Simulation summary

Task: estimate the r²SCAN result for LuMn₄Y in F4̄3m.
Answer: density 6.84 g/cm^3, decomposition energy ΔEd (compound minus competing phases) 3 meV/atom, atomisation energy per atom 3.66 eV per atom and DOS at the Fermi level 0.62 per eV per atom